First-principles data

Task: estimate the rev-vdW-DF2 result for WTe2 in Pmn21.
Answer: spin moment of W 0.00 μB